{"compound": "InGa3Al2As6 (indium gallium aluminum arsenide)", "space_group": "C2", "system": "thallium substitutional on gallium (site 1 of 2), 1 out of 12", "method": "DFT-HSE06", "computed maximum bandgap in the neighbourhood of the Fermi energy [eV]": 1.470, "computed occupied-unoccupied gap [eV]": 1.470}
{"compound": "NbW2MoTe8", "space_group": "P3m1", "system": "neutral Mo-on-W antisite (site 1 of 2), 36-atom cell", "method": "HSE03", "density of states within about 0.4 eV of the Fermi energy [states/eV per atom]": 0.265}